Computed values

Q: What does ωB97M-V/SMD//B3LYP-D4 give for the SiH2(OH)-SiH3 silicon model cluster with its Si-Si bond oxidized by H2O2 + F⁻ in aqueous solution (3 further explicit waters, etchant at 1 mol/L, its parts already together, multistep oxidation) (remark: this method missed its lab check; the change with temperature is unreliable)?
A: The maximum Gibbs energy rise from the reactants or any minimum to a later transition state at 80 °C is 70.2 kJ/mol and the log10 of the per-bond transition state theory rate in s⁻¹ at 80 °C with 1 M preformed etchant complex is 2.5.

Q: What does rev-vdW-DF2//r2SCAN+rVV10 give for the etch step *RuF + *F → RuF2(g) (the Ru is an adatom, and takes F from the terrace) on RuAl(110) with 4.0 fluorine atoms per square nanometre on the terrace (1.00 nm² cell) (remark: not checked against measurements; its electronic state is in doubt; r2SCAN+rVV10's magnetism here may be an artefact; the open-shell product is less sure)?
A: The net reaction energy after product desorption is 4.95 eV, the ΔE_des of the gaseous product is 3.83 eV and the ΔE_des of the volatile product from its most stable adsorbed configuration located is 4.67 eV.

Q: What does HSE06 give for cadmium at the indium position complexed with carbon at the phosphorus position in InP (charge -1, spin 1/2, about C3v symmetry, nucleus: In with 1 C at 2.23 Å and 3 P at 2.59 to 2.61 Å, 2.23 Å from the atom with the most spin, mean of 3 alike) (remark: the isotropic part lacks core polarization)?
A: The smallest-magnitude principal component of the indium-115 hyperfine interaction is -172 MHz, the intermediate-magnitude principal value of the ¹¹⁵In hyperfine tensor is -179 MHz and the ¹¹⁵In hyperfine A-tensor eigenvalue with the largest absolute value is -188 MHz.

Task: estimate the harmonic transition-state theory on RPBE//rev-vdW-DF2 result for the reaction MoCp2Cl2* → MoCpCl2* + (Cp)* on Mo(110) precovered with 1.7 (Cp) per nm² (1.75 nm² cell) (remark: an adsorbed state may be short-lived; the path may rise further; only an estimate, as no saddle converged; may be too fast, as any rise to the separated fragments isn't counted).
Answer: log10 of the forward rate constant in s⁻¹ at 200 °C 5.2, log10 of the forward rate constant in s⁻¹ at 300 °C 6.4 and log10 of the forward rate constant in s⁻¹ at 400 °C 7.3

Q: What does r2SCAN on PBEsol geometries give for Ge on Pt's site at the 1/2⟨110⟩ 60° dislocation in Pt (space group Fm-3m) (Burgers vector 1/2⟨110⟩, line along ⟨110⟩, glide plane (111), one defect per 8.3 Å of line) (remark: this method missed its lab check in other metals)?
A: The E_b to the dislocation, positive if attractive is 0.74 eV.

Task: estimate the optB88-vdW//rev-vdW-DF2 result for the reaction SiHI2* → SiI2* + H* on Si-terminated Mo5Si3(110) (remark: the same calculation in rev-vdW-DF2 missed its lab check).
Answer: activation barrier relative to the adsorbed reactant 0.65 eV

Q: What does LAK with a full core hole on r2SCAN geometries give for an O atom (neighbours Ga at 1.84 Å (which has 4 O), Ga at 1.92 Å (5 O), Zn at 1.97 Å (4 O)) in amorphous oxide of Ga and Zn in the atomic ratio 1:1 (defect-free, quenched sample 6, 1 eV broadening, energy scale calibrated to ZnO's measured peak) (remark: not checked against measurements; a learned potential made the glass)?
A: The σ_peak (O K-edge absorption, 1st of 3 peaks) is 1.17 Mb, the cross section at the 2nd of 3 maxima in the O K-edge NEXAFS is 0.97 Mb and the peak absorption cross section σ_peak at the oxygen K edge (3rd peak out of 3) is 0.47 Mb.

Q: What does r²SCAN give for (V_O + F) near the interface of amorphous Al2O3 with overlying orthorhombic Hf0.5Zr0.5O2(100) (0.7 Å into the amorphous Al2O3 from interface 1) (remark: one site in one model; shallow levels aren't counted)?
A: The stable charge across the gap of orthorhombic Hf0.5Zr0.5O2 is 1 e.